First-principles data

[r2SCAN+rVV10] substrate-free ZrO2 film with a thickness of 8 cation layers, cut parallel to the (110) plane of the polar Pca21 crystal, polar c axis, coverage of 3 NH3 per 37 Å² on each face (remark: not checked against measurements): surface stress σs parallel to the 5.08 Å side of the cell (+ tensile, − compressive) = -1.74 N/m, surface stress σs perpendicular to the 5.08 Å cell vector (negative if compressive) = 0.65 N/m, absolute in-plane shear surface stress parallel to the 5.08 Å cell edge = 0.00 N/m